We ran rev-vdW-DF2 on CH3NCH2* on Al3Ti(110) (Al-terminated) with 8.6 C per nm² pre-adsorbed (1.4 nm² cell) (remark: the surface itself rearranges; the layer rearranges into a lower form than its reference; the layer has a lower arrangement that the search missed; may include a further rebuilding of the surface) and found that its shortest bond from adsorbate C to surface Al is 2.00 Å, its shortest bond from adsorbate N to surface Al is 1.80 Å, its longest C-H bond length within the adsorbate is 1.12 Å and its longest C-N bond length within the adsorbate is 1.47 Å.